Calculated properties

Task: estimate the DFT-HSE06 result for Hf₂InN in R-3m (remark: doubtful: it includes the strain energy of another functional's geometry).
Answer: formation energy -1.10 eV per atom

Task: estimate the revTPSS result for Cs3SbBr6 in Fm-3m.
Answer: formation energy -1.44 eV per atom

Q: What does vdW-DF-C09 give for CuPbS3 in P21/m (remark: doubtful: it includes the strain energy of another functional's geometry)?
A: The formation energy is -0.17 eV per atom.

Q: What does DFT (LDA) give for C₂Mo₃ in P4/mbm (remark: doubtful: it includes the strain energy of another functional's geometry)?
A: The formation energy is 0.20 eV per atom.
Measurements on C2Mo3 (phase not stated) find a formation enthalpy of -0.133 eV/atom.

Task: estimate the DFT (LDA) result for TaMoCo3Al3 in Pmm2 (remark: doubtful: it includes the strain energy of another functional's geometry).
Answer: formation energy -0.16 eV per atom

Task: estimate the DFT-HSE06 result for Au₂Ga₂LaMg₂ in R-3m (remark: doubtful: it includes the strain energy of another functional's geometry).
Answer: formation energy -0.62 eV per atom

Task: estimate the DFT (LDA) result for CaHf₂KO₆ in Cmmm (remark: doubtful: it includes the strain energy of another functional's geometry).
Answer: formation energy -3.34 eV per atom

Task: estimate the DFT-PBEsol result for RbKNaCuF6 in F-43m.
Answer: formation energy -2.29 eV per atom